DFT results

reaction H2O2* → 2 OH* on Rh(111) precovered with 2.5 Me-amd per nm², 1.57 nm² cell, Me-amd: N,N'-dimethylacetamidinate by rev-vdW-DF2 → TS bond distance of the cleaving O–O bond 1.62 Å, abs(ν_imag) at the TS, rigid slab 375 cm⁻¹, q_Bader(ads) at the TS -0.22 e, ΔE_ZPE‡ for the forward reaction -0.04 eV